DFT results

An Ir interstitial in 4H-silicon carbide (P6₃mc) (4H polytype, charge +2, spin 1/2, about Cs symmetry, nucleus: Si with 4 C at 1.86 to 1.88 Å, 4.03 Å from the atom with the most spin) was studied in HSE06 (remark: this charge is never the stable one; sensitive to the k-mesh), where its net spin on the atom (in its Voronoi cell) equals 0.038 electrons, its net s spin on the atom (in its PAW sphere) equals 0.008 electrons, its net p spin on the atom (in its PAW sphere) equals 0.022 electrons and its net d spin on the atom (in its PAW sphere) equals 0.002 electrons.
The complex formed by substitutional Zr on the Hf site and substitutional Sr on the Hf site in m-hafnia (charge -1, spin 1/2, about C1 symmetry, nucleus: Hf with 7 O at 2.02 to 2.42 Å, 2.03 Å from the atom with the most spin) was studied in r2SCAN on HSE06 geometries, where its net spin on the atom (in its Voronoi cell) equals -0.014 electrons.